Simulation summary

## diamond cubic Si (Fd-3m, cubic), complex of substitutional In and a Cr interstitial, charge 0, spin 5/2, about C3v symmetry, nucleus: Cr with 9 Si at 2.50 to 2.81 Å and 1 In at 2.64 Å, part of the defect and with the most spin
r2SCAN on HSE06 geometries results
remark: not checked against measurements
C_Q(⁵³Cr): 1.69 MHz